According to DD-PBE0 on HSE06 geometries, substitutional indium on the hafnium site in orthorhombic hafnium oxide (HfO₂) (Pca2₁) (charge +1, spin 1, about C1 symmetry, nucleus: O with 2 Hf at 2.12 to 2.18 Å, 1 In at 2.33 Å and 1 O at 2.42 Å, with the most spin) (remark: a lower, rearranged state exists; the electron may be partly the host's own) has an isotropic part of the ¹⁷O hyperfine tensor of -21.4 MHz, a ¹⁷O anisotropic HFCC A_aniso (A∥ = A_iso + 2A_aniso) of -53.5 MHz, a ¹⁷O CQ of -11.6 MHz and a Voronoi spin population of the atom of 0.699 electrons.